DFT results

Np(P2S6)2 (space group I41/a) / DFT-r2SCAN / root-mean-square displacement of Np along one axis at 298 K 0.122 angstrom / root-mean-square displacement of P along one axis at 298 K 0.133 angstrom / root-mean-square displacement of S along one axis at 298 K 0.160 angstrom
Ra2MnCl6 (space group P21/c) / r²SCAN+U+rVV10 / root-mean-square displacement of Ra along one axis at 298 K 0.128 angstrom / root-mean-square displacement of Mn along one axis at 298 K 0.132 angstrom / root-mean-square displacement of Cl along one axis at 298 K 0.142 angstrom
AgCr2S4 (space group Fd-3m) / DFT-r2SCAN / root-mean-square displacement of Ag along one axis at 298 K 0.107 angstrom / root-mean-square displacement of Cr along one axis at 298 K 0.093 angstrom / root-mean-square displacement of S along one axis at 298 K 0.093 angstrom
cubic Laves phase LaAl2 (space group Fd-3m) / DFT-r2SCAN / root-mean-square displacement of La along one axis at 298 K 0.084 angstrom / root-mean-square displacement of Al along one axis at 298 K 0.090 angstrom
RhSeF (space group P3m1) / r²SCAN+rVV10 / root-mean-square displacement of Rh along one axis at 298 K 0.084 angstrom / root-mean-square displacement of Se along one axis at 298 K 0.087 angstrom / root-mean-square displacement of F along one axis at 298 K 0.113 angstrom
strontium zirconium oxide (Sr2ZrO4) (space group Pbam) / DFT-r2SCAN / root-mean-square displacement of Sr along one axis at 298 K 0.076 angstrom / root-mean-square displacement of Zr along one axis at 298 K 0.067 angstrom / root-mean-square displacement of O along one axis at 298 K 0.079 angstrom
CaBe(PO4)F (space group P21/c) / DFT-r2SCAN / root-mean-square displacement of Ca along one axis at 298 K 0.082 angstrom / root-mean-square displacement of Be along one axis at 298 K 0.078 angstrom / root-mean-square displacement of P along one axis at 298 K 0.064 angstrom / root-mean-square displacement of O along one axis at 298 K 0.085 angstrom / root-mean-square displacement of F along one axis at 298 K 0.095 angstrom
rubidium palladium aluminum fluoride (RbPdAlF6) (space group Pnma) / DFT-r2SCAN / root-mean-square displacement of Rb along one axis at 298 K 0.183 angstrom / root-mean-square displacement of Pd along one axis at 298 K 0.089 angstrom / root-mean-square displacement of Al along one axis at 298 K 0.086 angstrom / root-mean-square displacement of F along one axis at 298 K 0.134 angstrom
RbLaSe2 (space group R-3m) / r²SCAN+rVV10 / root-mean-square displacement of Rb along one axis at 298 K 0.134 angstrom / root-mean-square displacement of La along one axis at 298 K 0.097 angstrom / root-mean-square displacement of Se along one axis at 298 K 0.105 angstrom
RbKAgF6 (space group Cm) / DFT-r2SCAN / root-mean-square displacement of Rb along one axis at 298 K 0.128 angstrom / root-mean-square displacement of K along one axis at 298 K 0.159 angstrom / root-mean-square displacement of Ag along one axis at 298 K 0.110 angstrom / root-mean-square displacement of F along one axis at 298 K 0.155 angstrom
AgAuAl2O4 (space group P-6m2) / DFT-r2SCAN / root-mean-square displacement of Ag along one axis at 298 K 0.077 angstrom / root-mean-square displacement of Au along one axis at 298 K 0.066 angstrom / root-mean-square displacement of Al along one axis at 298 K 0.061 angstrom / root-mean-square displacement of O along one axis at 298 K 0.066 angstrom
lithium bismuth rhodium oxide (Li4BiRhO6) (space group C2) / DFT-r2SCAN / root-mean-square displacement of Li along one axis at 298 K 0.137 angstrom / root-mean-square displacement of Bi along one axis at 298 K 0.066 angstrom / root-mean-square displacement of Rh along one axis at 298 K 0.063 angstrom / root-mean-square displacement of O along one axis at 298 K 0.086 angstrom
BaCdPF (space group P4/nmm) / DFT-r2SCAN / root-mean-square displacement of Ba along one axis at 298 K 0.099 angstrom / root-mean-square displacement of Cd along one axis at 298 K 0.106 angstrom / root-mean-square displacement of P along one axis at 298 K 0.098 angstrom / root-mean-square displacement of F along one axis at 298 K 0.112 angstrom
double perovskite Sr2CoUO6 / r²SCAN+U / root-mean-square displacement of Sr along one axis at 298 K 0.089 angstrom / root-mean-square displacement of Co along one axis at 298 K 0.072 angstrom / root-mean-square displacement of U along one axis at 298 K 0.060 angstrom / root-mean-square displacement of O along one axis at 298 K 0.096 angstrom
SbAsP2 (space group Cm) / r²SCAN+rVV10 / root-mean-square displacement of Sb along one axis at 298 K 0.116 angstrom / root-mean-square displacement of As along one axis at 298 K 0.118 angstrom / root-mean-square displacement of P along one axis at 298 K 0.120 angstrom
Mg14CoFeO16 (space group P4/mmm) / r²SCAN+U / root-mean-square displacement of Mg along one axis at 298 K 0.064 angstrom / root-mean-square displacement of Co along one axis at 298 K 0.060 angstrom / root-mean-square displacement of Fe along one axis at 298 K 0.061 angstrom / root-mean-square displacement of O along one axis at 298 K 0.064 angstrom
cesium strontium cadmium telluride (Cs2SrCd2Te4) (space group C2/m) / r²SCAN+rVV10 / root-mean-square displacement of Cs along one axis at 298 K 0.159 angstrom / root-mean-square displacement of Sr along one axis at 298 K 0.125 angstrom / root-mean-square displacement of Cd along one axis at 298 K 0.143 angstrom / root-mean-square displacement of Te along one axis at 298 K 0.129 angstrom
B2 MnRh / DFT-r2SCAN / root-mean-square displacement of Mn along one axis at 298 K 0.076 angstrom / root-mean-square displacement of Rh along one axis at 298 K 0.077 angstrom
Cs2CeCl6 (space group P-3m1) / r²SCAN+rVV10 / root-mean-square displacement of Cs along one axis at 298 K 0.164 angstrom / root-mean-square displacement of Ce along one axis at 298 K 0.126 angstrom / root-mean-square displacement of Cl along one axis at 298 K 0.173 angstrom
A15 V3Ga (space group Pm-3n) / DFT-r2SCAN / root-mean-square displacement of V along one axis at 298 K 0.072 angstrom / root-mean-square displacement of Ga along one axis at 298 K 0.069 angstrom
Al2GeS (space group I-42d) / DFT-r2SCAN / root-mean-square displacement of Al along one axis at 298 K 0.099 angstrom / root-mean-square displacement of Ge along one axis at 298 K 0.094 angstrom / root-mean-square displacement of S along one axis at 298 K 0.089 angstrom
FeSn(BO3)2 (space group P-1) / r²SCAN+U / root-mean-square displacement of Fe along one axis at 298 K 0.071 angstrom / root-mean-square displacement of Sn along one axis at 298 K 0.059 angstrom / root-mean-square displacement of B along one axis at 298 K 0.069 angstrom / root-mean-square displacement of O along one axis at 298 K 0.076 angstrom
barium gold scandium oxide (Ba2AuScO6) (space group Fm-3m) / DFT-r2SCAN / root-mean-square displacement of Ba along one axis at 298 K 0.073 angstrom / root-mean-square displacement of Au along one axis at 298 K 0.046 angstrom / root-mean-square displacement of Sc along one axis at 298 K 0.064 angstrom / root-mean-square displacement of O along one axis at 298 K 0.085 angstrom
Gd2SiO5 (space group C2/c) / DFT-r2SCAN / root-mean-square displacement of Gd along one axis at 298 K 0.072 angstrom / root-mean-square displacement of Si along one axis at 298 K 0.067 angstrom / root-mean-square displacement of O along one axis at 298 K 0.092 angstrom